First-principles data

MgCp2 adsorbed on bare monoclinic HfO2(001), coverage 0.95 per nm², intact | r2SCAN+rVV10 (remark: partly dissociated, with a bond stretched by over 18%; the surface is metastable, as it has a lower form; a bond of the surface opens) | net Bader charge of the adsorbate 0.29 e | VL shift upon adsorption -0.21 eV
CHF₃ adsorbed on low-cristobalite SiO₂(101) with a surface F density of 4.9 nm⁻², coverage 0.61 per nm², intact | r2SCAN+rVV10 | net Bader charge of the adsorbate -0.01 e | VL shift upon adsorption -0.07 eV
CH3O adsorbed on Mo(110) precovered with 8.9 Cl per nm², 1.12 nm² cell | rev-vdW-DF2 (remark: the layer rearranges into a higher form than its reference, and a lower one may exist) | net Bader charge of the adsorbate -0.55 e | adsorption-induced work function change -0.40 eV | highest-frequency harmonic mode of the adsorbate 3046 cm^-1
Rh(Me-amd)(CO)2 adsorbed on Rh(111) precovered with 6.4 CH3 per nm², 1.57 nm² cell, Me-amd: N,N'-dimethylacetamidinate | rev-vdW-DF2 | net Bader charge of the adsorbate -0.29 e | adsorption-induced work function change -0.44 eV | highest-frequency harmonic mode of the adsorbate 3053 cm^-1
SiHCl₂ on Si-terminated NiSi₂(111) with a preadsorbed PF₃ density of 1.7 × 10¹⁴ cm⁻², 1.15 nm² cell | rev-vdW-DF2 (remark: an adsorbed state may be short-lived) | net Bader charge of the adsorbate -0.20 e | adsorption-induced work function change 0.29 eV | highest-frequency harmonic mode of the adsorbate 2133 cm^-1
I* on Cl-precovered, Al/Ir-terminated IrAl(110) (7.8 Cl/nm²), 1.02 nm² cell | rev-vdW-DF2 (remark: the layer rearranges into a higher form than its reference, and a lower one may exist) | net Bader charge of the adsorbate -0.10 e | adsorption-induced work function change 0.14 eV | highest-frequency harmonic mode of the adsorbate 118 cm^-1
CHC(O)CCHO* on Ir(100) | rev-vdW-DF2 | net Bader charge of the adsorbate -0.89 e | adsorption-induced work function change at a coverage of one adsorbate per 1.19 nm² 0.16 eV | highest-frequency harmonic mode of the adsorbate 3044 cm^-1
MoCl₅ adsorbed on NH₂/NH₃-terminated GaN(0001), 3 NH₂ and 1 NH₃ per 4 top Ga atoms, coverage 0.95 per nm², intact | r2SCAN+rVV10 (remark: the gap nearly closes, so it's sensitive to the cell and method; the slab has an unscreened polarization field) | net Bader charge of the adsorbate -0.20 e | VL shift upon adsorption 0.22 eV | absolute net spin population of the adsorbate from Hirshfeld analysis 1.16 Bohr magnetons